First-principles data

## NiAl(110) (clean surface), C atom (in C4F4; bonded to 2 F and C) of reacted hexafluorobutadiene (split into 2 × F (on Al) and C4F4 (on Al and Ni)), surface coverage 1.08 nm⁻²
r2SCAN+rVV10 results
remark: other products may be lower
r(C-F): 1.31 Å
bond distance R(C–C): 1.35 Å
height z (z = 0 at the top heavy atom of the adsorbate-free surface): 2.7 Å

## clean Si-Co-Si trilayer-terminated CoSi2(111), C atom (bonded to F and 2 C; one of 2 alike) of intact adsorbed hexafluorobutadiene, surface coverage 0.91 nm⁻²
r2SCAN+rVV10 results
remark: at best metastable, as a reacted form is lower
r(C-F): 1.34 Å
smallest bonded C–C distance: 1.34 Å
longest C–C bond length: 1.50 Å
height z (z = 0 at the top heavy atom of the adsorbate-free surface): 2.4 Å

## bare Si(100), with buckled dimers (p(2×2)), C atom (bonded to 3 F and C) of intact adsorbed CF3COOH, coverage 0.85 per nm²
r2SCAN+rVV10 results
remark: at best metastable, as a reacted form is lower
r(C-F): 1.34 Å
bond distance R(C–C): 1.53 Å
height z (z = 0 at the top heavy atom of the adsorbate-free surface): 2.5 Å

## gaseous carbon tetrafluoride (CF4), C atom (bonded to 4 F), gas phase, single molecule
r2SCAN+rVV10 results
r(C-F): 1.32 Å

## amorphous SiO2 surface at a coverage of 4.1 Si-CH3 groups per nm², C atom (in C4F5; bonded to F and 2 C) of reacted hexafluorobutadiene (split into C5H3F5 (with CH3 from the slab, with no bond to the surface) and F (on Si)), surface coverage 0.69 nm⁻²
r2SCAN+rVV10 results
remark: one small patch, and a learned potential made the glass; other products may be lower
r(C-F): 1.30 Å
smallest bonded C–C distance: 1.31 Å
longest C–C bond length: 1.43 Å
height z (z = 0 at the top heavy atom of the adsorbate-free surface): -0.2 Å

## pristine copper (111) substrate, C atom (bonded to F and 2 C, and to Cu of the surface; one of 2 alike) of intact adsorbed hexafluorobutadiene, surface coverage 1.14 nm⁻²
r2SCAN+rVV10 results
r(C-F): 1.35 Å
smallest bonded C–C distance: 1.37 Å
longest C–C bond length: 1.50 Å
length of the C-Cu bond to the substrate: 2.42 Å
height z (z = 0 at the top heavy atom of the adsorbate-free surface): 2.3 Å

## gaseous difluorocarbene (CF2), C atom (bonded to 2 F), gas phase, single molecule
r2SCAN+rVV10 results
r(C-F): 1.30 Å

## bare amorphous InGaZnO4, C atom (bonded to F and 2 C, and to Zn of the surface) of intact adsorbed hexafluorobutadiene, coverage 0.86 per nm²
r2SCAN+rVV10 results
remark: one small patch, and a learned potential made the glass; a bond of the surface opens
r(C-F): 1.48 Å
smallest bonded C–C distance: 1.51 Å
longest C–C bond length: 1.52 Å
length of the C-Zn bond to the substrate: 1.99 Å
height z (z = 0 at the top heavy atom of the adsorbate-free surface): -1.1 Å

## Ru(0001)-(1×1)-H with H in all fcc hollows, C atom (in C4HF6; bonded to 2 F and C) of reacted hexafluorobutadiene (turned into C4HF6 (with H from the slab, on Ru)), surface coverage 0.99 nm⁻²
r2SCAN+rVV10 results
remark: other products may be lower
r(C-F): 1.31 Å
bond distance R(C–C): 1.35 Å
height z (z = 0 at the top heavy atom of the adsorbate-free surface): 3.2 Å

## TiN(100) (clean surface), C atom (in C4F6; bonded to F and 2 C; one of 2 alike) of reacted octafluorocyclobutane (split into C4F6 (on Ti) and 2 × F (on Ti)), surface coverage 0.86 nm⁻²
r2SCAN+rVV10 results
remark: other products may be lower
r(C-F): 1.30 Å
smallest bonded C–C distance: 1.34 Å
longest C–C bond length: 1.49 Å
height z (z = 0 at the top heavy atom of the adsorbate-free surface): 4.1 Å

## monoclinic ZrO2(-111) hydroxylated to 4.5 bridged OH groups/nm², C atom (in C5HF6O2; bonded to 3 F and C; one of 2 alike) of reacted hexafluoroacetylacetone (enol) (split into C5HF6O2 (on Zr) and H (on O)), surface coverage 0.75 nm⁻²
r2SCAN+rVV10 results
remark: other products may be lower
r(C-F): 1.34 Å
bond distance R(C–C): 1.55 Å
height z (z = 0 at the top heavy atom of the adsorbate-free surface): 2.4 Å

## bare, unpassivated NiSi(010) (space group No. 62, Pnma setting, b shortest), C atom (in C4F6, which has no bond to the surface; bonded to F and 2 C; one of 2 alike) of reacted octafluorocyclobutane (split into C4F6 (with no bond to the surface) and 2 × F (on Si)), surface coverage 0.89 nm⁻²
r2SCAN+rVV10 results
remark: the thin slab distorts; the surface is metastable, as it has a lower form; other products may be lower
r(C-F): 1.30 Å
smallest bonded C–C distance: 1.34 Å
longest C–C bond length: 1.50 Å
height z (z = 0 at the top heavy atom of the adsorbate-free surface): 3.3 Å